Simulation summary

DFT (PBEsol) predicts that Na2CuF4 in P21/c (-1.2% biaxial strain in the (010) plane) has a magnetic moment of 0.14 μ_B/atom.

SCAN predicts that GaMnRh2 in P4/mmm has a magnetic moment of 1.07 μ_B/atom.

LAK predicts that Hf3Mn4Al in R-3m has a magnetic moment of 1.33 μ_B/atom.

rVV10 gives RePt3S8 in C2/m a magnetic moment of 0.16 μ_B/atom.